First-principles data

In3Ga2AlSb6 in Pm | SevenNet-0 (machine-learned potential) | Voigt–Reuss–Hill shear modulus: 13.25 GPa | Young's modulus (Voigt–Reuss–Hill average): 35.68 GPa | frequency of the highest optical mode at Γ in the computed cell: 281.5 cm⁻¹ | mixing energy relative to In₅AlSb₆ and Ga₅AlSb₆ in the Pm structure: 2.410 meV/atom
ordered InP₀.₅Sb₀.₅ in R3m, #160 | PET-OMAD-S (machine-learned potential) | Voigt–Reuss–Hill shear modulus: 21.45 GPa | Young's modulus (Voigt–Reuss–Hill average): 56.28 GPa | elastic stiffness constant C11: 81.71 GPa | elastic stiffness constant C12: 32.84 GPa | elastic stiffness constant C13: 31.85 GPa | elastic stiffness constant C33: 93.13 GPa
Ru₃Pd in Pm3̄m, #221 | PET-OMAD-S (machine-learned potential) | Voigt–Reuss–Hill shear modulus: 168.4 GPa | Young's modulus (Voigt–Reuss–Hill average): 423.4 GPa | frequency of the highest optical mode at Γ in the computed cell: 215.7 cm⁻¹ | mixing enthalpy (reference states: Pd and Ru, both in space group Fm3̄m): 179.0 meV/atom | ν_H: 0.257 | polycrystalline P-wave velocity: 6.416 km s⁻¹
In₂GaAlSb₄ in Pmm2, #25 | r2SCAN | Voigt–Reuss–Hill shear modulus: 26.93 GPa | Young's modulus (Voigt–Reuss–Hill average): 68.55 GPa | ν_H: 0.273 | Vickers hardness (empirical model): 4.067 GPa | polycrystalline P-wave velocity: 4.045 km s⁻¹ | aggregate shear-wave velocity V_S: 2.262 km s⁻¹